With r2SCAN+rVV10, we obtain for hexagonal Sn2GeSi3C6 [#189] (remark: doubtful: the cell and its end members may not have kept one structure) a mixing energy relative to GeSiC2 and SnSiC2 in the P-6m2 structure of -29.82 meV/atom.